Crystal & Case & Method & Remark & Axial ⁹¹Zr hyperfine coupling b (A∥ = a + 2b) [MHz] \\
\hline
baddeleyite (zirconia) & Y_Zr–H_i center, charge +1, spin 1/2, about C1 symmetry, nucleus: Zr with 7 O at 2.06 to 2.31 Å, 2.13 Å from the atom with the most spin & PBEsol on HSE06 geometries & a lower, rearranged state exists; the isotropic part lacks core polarization & 0.24 \\